clean W(110) surface, reaction Ru(tmm)(CO)3 → Ru(tmm)(CO)2* + CO* (Ru(tmm)(CO)3 = tricarbonyl(trimethylenemethane)ruthenium) at a full inhibitor layer of aniline (bound by aniline → C6H6N* + ½ H2; 2.7 per nm²), lateral cell area 1.48 nm², under 10 Pa of gas by transition-state theory on r2SCAN+rVV10 (remark: not checked against measurements; the product can fall back, so it assumes a further step that takes 1 s; with estimated vibrations) -> log₁₀ of the net reaction rate per surface site (s⁻¹) at 150 °C, side reactions ignored 1.4, log₁₀ of the net reaction rate per surface site (s⁻¹) at 250 °C, side reactions ignored -2.1, log₁₀ of the net reaction rate per surface site (s⁻¹) at 350 °C, side reactions ignored -4.5
amorphous HfO2 with 6.7 OH per nm², tris(methylcyclopentadienyl)yttrium adsorbed, 1.19 nm² cell by optB88-vdW//r2SCAN+rVV10 (remark: not checked against measurements; crowded by its periodic images; one patch of a glass that a learned potential made) -> energy of molecular adsorption, with negative values meaning bound -1.64 eV
methylated amorphous SiO2 (a model of SiOCH), with 2.8 Si-CH3 and 1.4 OH per nm², bis(N,N'-diisopropylacetamidinato)cobalt adsorbed on a full inhibitor layer of (dimethylamino)trimethylsilane (bound by SiMe3(NMe2) + H* → SiC3H9* + C2H7N; 0.7 per nm²), 1.45 nm² cell, gas at 10 Pa by transition-state theory on optB88-vdW//r2SCAN+rVV10 (remark: not checked against measurements; one patch of a glass that a learned potential made; the slab may have a lower form; with estimated vibrations) -> log10 of the equilibrium fractional coverage of the molecular (non-dissociated) precursor state at 250 °C, ignoring its reactions -5.2
bare TiN(100), reaction [C4H9S]* + RuCpEt(CO)2 → [C4H9S]Ru(C5H5)Et(CO)* + CO (RuCpEt(CO)2 = dicarbonyl(cyclopentadienyl)(ethyl)ruthenium) at a full inhibitor layer of butanethiol (bound by BuSH → C4H9S* + ½ H2; 5.6 per nm²), less one molecule per cell,, 1.78 nm² cell, gas at 10 Pa by transition-state theory on rev-vdW-DF2//r2SCAN+rVV10 (remark: not checked against measurements; a higher saddle may lie on the way; from a constrained structure, not a true saddle; its electronic state is in doubt; other bonds change too; the reference layer relaxed to a lower form; with estimated vibrations) -> log10 k_r (reverse reaction, k_r in s⁻¹) at 250 °C 3.2
bare Cu(111), tricarbonyl(trimethylenemethane)ruthenium adsorbed on a full inhibitor layer of 1,3-diisopropylimidazol-2-ylidene (bound by IiPr → IiPr*; 1.3 per nm²), less one molecule per cell,, 1.48 nm² cell by transition-state theory on optB88-vdW//r2SCAN+rVV10 (remark: not checked against measurements; with estimated vibrations) -> Arrhenius desorption activation energy of the intact molecule at 250 °C 0.56 eV, log10 k_des (k_des in s⁻¹) for desorption of the intact molecule at 150 °C 11.4, log10 k_des (k_des in s⁻¹) for desorption of the intact molecule at 250 °C 12.7
bare cubic TaN(100), distorted, reaction Ru(chd)(CO)3 → C9H7O3Ru* + H* (by C-H scission, on the surface's metal atoms; Ru(chd)(CO)3 = tricarbonyl(1,3-cyclohexadiene)ruthenium), lateral cell area 1.54 nm², under 10 Pa of gas by transition-state theory on optB88-vdW//r2SCAN+rVV10 (remark: r2SCAN+rVV10 missed its lab check on sticking probabilities; a structure isn't fully relaxed; assumes that the H is carried off; its electronic state is in doubt; other bonds change too; the ideal slab's distortion is peculiar to this cell) -> log₁₀ of the net reaction rate per surface site (s⁻¹) at 150 °C, side reactions ignored 0.5, log₁₀ of the net reaction rate per surface site (s⁻¹) at 250 °C, side reactions ignored 2.9, log₁₀ of the net reaction rate per surface site (s⁻¹) at 350 °C, side reactions ignored 4.0, log₁₀ of the net reaction rate per surface site (s⁻¹) at 450 °C, side reactions ignored 4.1
wurtzite CoO(0001) with 5.7 bridging OH per nm² (a model of cobalt's native oxide), reaction O-H* + Hf(NMe2)4 → O-Hf(NMe2)3* + HNMe2 (Hf(NMe2)4 = tetrakis(dimethylamido)hafnium) at a full inhibitor layer of butylphosphonic acid (bound by BuPO3H2 → PC4H10O3* + H*; 2.8 per nm²), 1.40 nm² cell, gas at 10 Pa by transition-state theory on optB88-vdW//r2SCAN+rVV10 (remark: not checked against measurements; a product has no bond to the surface, and might desorb; a surface atom is drawn up, over an unknown barrier; an unconfirmed saddle; other bonds change too; the true top may be higher; this method nearly closes the oxide's gap; with estimated vibrations) -> log₁₀ of the net reaction rate per surface site (s⁻¹) at 350 °C, side reactions ignored 4.0
amorphous Si3N4 bearing 4.3 fluorine atoms and 4.3 NH groups per square nanometer, reaction Ru(dmbd)(CO)3 → Ru(dmbd)(CO)2* + CO (Ru(dmbd)(CO)3 = tricarbonyl(2,3-dimethylbutadiene)ruthenium), A = 1.16 nm² per cell by ωB97M-V//r2SCAN+rVV10 (remark: r2SCAN+rVV10 missed its lab check on barriers; a higher saddle may lie on the way; an unconfirmed saddle; its edge-sharing tetrahedra may be unusually reactive; one patch of a glass that a learned potential made; the slab has a lower form) -> surface reaction barrier starting from the adsorbed state 1.55 eV, ΔE‡ relative to the separated reactants 0.67 eV
clean Ru(0001) surface, TiBr4 adsorbed on a full inhibitor layer of butanethiol (bound by BuSH → C4H9S* + ½ H2; 5.7 per nm²), lateral cell area 1.57 nm², under 10 Pa of gas by transition-state theory on r2SCAN+rVV10 (remark: not checked against measurements; with estimated vibrations) -> log10 of the equilibrium fractional coverage of the molecular (non-dissociated) precursor state at 400 °C, ignoring its reactions -8.1
Cu2O(100) with 5.6 bridging OH/nm² (model of native copper oxide), reaction Ru(cymene)(chd) → C16H21Ru* + H* (by C-H scission, and then H2O leaves to the gas, taking the surface's OH with it; Ru(cymene)(chd) = (1,3-cyclohexadiene)(p-cymene)ruthenium), lateral cell area 1.43 nm², under 10 Pa of gas by transition-state theory on HSE06-D3(BJ)//r2SCAN+rVV10 (remark: r2SCAN+rVV10 missed its lab check on sticking probabilities; a lower path may exist; an upper limit; crowded by its periodic images) -> log₁₀ of the net reaction rate per surface site (s⁻¹) at 150 °C, side reactions ignored -6.3, log₁₀ of the net reaction rate per surface site (s⁻¹) at 250 °C, side reactions ignored -4.0, log₁₀ of the net reaction rate per surface site (s⁻¹) at 350 °C, side reactions ignored -3.6, log₁₀ of the net reaction rate per surface site (s⁻¹) at 450 °C, side reactions ignored -3.4
clean Mo(110) surface, reaction MoO2Cl2 → MoOCl2* + O* at a full inhibitor layer of pyridine (bound by pyridine → C5H4N* + ½ H2; 4.6 per nm²), A = 1.54 nm² per cell by r2SCAN+rVV10 (remark: other bonds change too; the inhibitors move aside, over an unknown barrier) -> q_Bader of the reacting O atom at the transition state -1.11 e
rutile SnO2(110) bearing 4.7 on-top (terminal) OH and 4.7 bridging OH per square nanometre, reaction O-H* + HfCp(NMe2)3 → O-Hf(NMe2)3* + CpH (with further changes of bonds; HfCp(NMe2)3 = (cyclopentadienyl)tris(dimethylamido)hafnium), A = 1.29 nm² per cell by r2SCAN+rVV10 (remark: this method missed its lab check on barriers; a higher saddle may lie on the way; a lower path may exist; sensitive to the slab's thickness) -> ΔE‡ relative to the separated reactants 0.07 eV
amorphous Al2O3 film surface with an areal OH density of 7.2/nm², reaction O-H* + MoCl5 → O-MoCl4* + HCl at a full inhibitor layer of FC6H4NH2 (bound by FC6H4NH2 + OH* → C6H5NF* + H2O; 3.6 per nm²), lateral cell area 1.11 nm², under 10 Pa of gas by transition-state theory on r2SCAN+rVV10 (remark: not checked against measurements; from a constrained structure, not a true saddle; one patch of a glass that a learned potential made; the adsorbed precursor is ionized, so this holds only at about one per cell; the slab has a lower form; with estimated vibrations) -> log10 of the prefactor of the reaction from the adsorbed state in s⁻¹ at 400 °C 10.3, log10 of the rate constant from the adsorbed state in s⁻¹ at 400 °C -4.4
Si0.5Ge0.5(100) (2×1) with a single Cl on each atom of every dimer versus amorphous SiO2, 4.1 OH/nm², initial uptake of GeCl4 with no inhibitor, 10 Pa precursor partial pressure by transition-state theory on rev-vdW-DF2//r2SCAN+rVV10 (no better than guessing on published processes) (remark: this method missed its lab check on sticking probabilities; first steps on ideal surfaces, not a film's selectivity; one patch of a glass that a learned potential made; the limits are for a further step that takes 1 s or no time; the reference surface relaxed to a lower form; the slab has a lower form; this approach missed its lab check on selectivity; uptake on Cl-terminated SiGe may be too low; uptake on SiO2 may be too high) -> lower bound on log10 of the ratio of the uptake rate on Cl-terminated SiGe to that on SiO2 at 400 °C -14.8, lower bound on log10 of the ratio of the uptake rate on Cl-terminated SiGe to that on SiO2 at 500 °C -14.4, lower bound on log10 of the ratio of the uptake rate on Cl-terminated SiGe to that on SiO2 at 600 °C -14.2, upper bound on the difference in log10 uptake rate at 400 °C (Cl-terminated SiGe minus SiO2) -13.2, upper bound on the difference in log10 uptake rate at 500 °C (Cl-terminated SiGe minus SiO2) -11.4, upper bound on the difference in log10 uptake rate at 600 °C (Cl-terminated SiGe minus SiO2) -10.0